Simulation summary

r2SCAN gives an O atom (bonded to 2 Ga and 1 Zn; 2.78 Å from the defect) at an O vacancy (charge +2; the missing O was bonded to 2 Ga and 1 Zn; nearest metals Ga at 2.3 Å, Ga at 2.8 Å, Zn at 3.4 Å and In at 4.0 Å) in low-density amorphous InGaZnO₄ (5.24 g/cm³) (remark: not checked against measurements; a learned potential made the glass; without the cell's charged background, about 0.2 eV higher per unit of positive charge; with the core hole its sign may differ) an initial-state O 1s core-level shift (CLS) from the mean O binding energy in the defect-free film of 0.88 eV and an initial-state O 1s core-level shift (CLS) from the same atom's binding energy in the pristine structure of 0.77 eV. PBEsol + Landauer transport predicts that the Σ13 (320)[001] symmetric tilt grain boundary in CsCl-type IrAl (remark: the same calculation in r2SCAN missed its lab check on pure metals' clean boundaries; may not be converged) has a specific resistance (resistance × area) of 6.64 fΩ m², a ⟨R⟩, average electron reflection probability of 68.4 % and a conductance per area from the Landauer formula of 0.1030 ×10¹⁵ S/m². ωB97M-V//ωB97X-D3(BJ) gives gaseous Ti(SiH3)4 (name: tetrakis(silyl)titanium) (remark: not checked against measurements; unsure, as CCSD(T) disagrees) an adiabatic ionization energy (rearranged cation) of 5.00 eV. r2SCAN+rVV10 gives a free-standing wurtzite (P6_3mc) AlN(0001) slab with 4 cation layers (2×2 cell, with 3 × (OH⁻ added on the positive face and H⁺ added on the negative face) per 33 Å² cell) (remark: not checked against measurements) a γ_surf (mean of both faces, relative to the crystal and free H2O at 0 K) of -0.1 J m⁻² and an E_rel (refs. bulk P63mc WZ and free H₂O, 0 K) of -19.0 meV per cation. r2SCAN predicts that tetragonal Cd₁₁Ba (I4₁/amd) (r2SCAN structure) has an areal ballistic conductance for transport normal to the (001) plane of 0.217 ×10¹⁵ S/m², an areal ballistic conductance for transport normal to the (100) plane of 0.259 ×10¹⁵ S/m², an areal ballistic conductance for transport normal to the (110) plane of 0.252 ×10¹⁵ S/m², an areal ballistic conductance for transport normal to the (101) plane of 0.239 ×10¹⁵ S/m² and an areal ballistic conductance for transport normal to the (111) plane of 0.248 ×10¹⁵ S/m². r2SCAN-D4//ωB97X-D3(BJ) predicts that gaseous ReH4⁻ (quintet, anion of: rhenium tetrahydride) has an E(triplet) − E(quintet) of 0.26 eV and an Eel(S = 0) − Eel(S = 2) of 0.17 eV. transition-state theory on ωB97M(2)//PBE0-D3(BJ) predicts that the gas-phase reaction Y(nPr)3 → YH(nPr)2 + propene (remark: not checked against measurements; the saddle lies below the separated products) has a log10 of the HPL rate constant k∞ in s⁻¹ at 200 °C of 5.5, a log10 of the HPL rate constant k∞ in s⁻¹ at 300 °C of 6.9 and a log10 of the HPL rate constant k∞ in s⁻¹ at 400 °C of 7.9. dielectric-dependent r2SCAN hybrid on r2SCAN geometries gives the screw-oriented perfect dislocation in cubic gallium(III) antimonide (F4̄3m) (Burgers vector 1/2⟨110⟩, line along ⟨110⟩, core structure: shuffle set, in the middle of a six-membered ring, dipole array with cores 21 Å apart) (remark: the same calculation in r2SCAN missed its lab check; the lowest core is split in two, so its energy depends on the cell) a relative core energy ΔE_core (vs the r2SCAN ground-state core) of 0.108 eV/Å.